a freestanding (011)-oriented ZrO2 thin film 8 cation layers thick, cut from the ferroelectric orthorhombic Pca2_1 phase (c as the polar axis, biaxial strain of -3%, OH⁻/H⁺ adsorbed on the positive/negative polar surfaces, 1 each per 36 Å²) was studied in HSE06 on r²SCAN+rVV10 geometries (remark: not checked against measurements; it may have no barrier to the lower form; sensitive to the arrangement of H; only metastable), where its vacuum level at the polarization's positive face minus that at its negative face equals 1.24 eV.